Task: estimate the PET-MAD-S 1.6 (machine-learned potential) result for tetragonal ordered Ga0.2In0.8P0.4As0.6 (#119).
Answer: lowest zone-center optical phonon frequency (negative if imaginary) 47.08 1/cm

Q: What does AM05 give for monoclinic hafnium zirconium tantalum nitride (HfZrTaN3) (#15)?
A: The DOS within ~0.4 eV of E_F is 0.342 states/eV per atom.